Simulation summary

compound & symmetry & case & method & remark & me* [m_e] & observed \\
\hline
PbSb2O6-type strontium metaantimonate & - & - & GGA-PBE & - & 0.41 & - \\
anatase-type tin dioxide & I41/amd, tetragonal & on the lattice of ZrO2 & vdW-DF2 & doubtful: the gap is so narrow that the bands may be inverted & 0.12 & unstrained SnO2 (P42/mnm): electron mass = 0.3 m_e (density-of-states) \\
lead(II) sulfide & Fm-3m, cubic & on the lattice of BaS & GLLB-SC & - & 0.25 & unstrained PbS (halite, Fm-3m): electron mass = 0.16 m_e (density-of-states) \\
HgPbS2 & P3m1, trigonal & - & GGA-PBEsol & - & 0.20 & - \\
PbSnSi2O8 & Imm2, orthorhombic & - & WC & - & 0.21 & - \\
Sn3GeSe4 & Pm & -0.5% biaxial strain in the (001) plane & rev-vdW-DF2 & doubtful & 0.19 & - \\
PbHfBa2O6 & P4/mmm, tetragonal & - & GGA-PBEsol & - & 0.19 & - \\
SnHfCd2O6 & R3, rhombohedral & - & GGA-PBE & - & 0.25 & - \\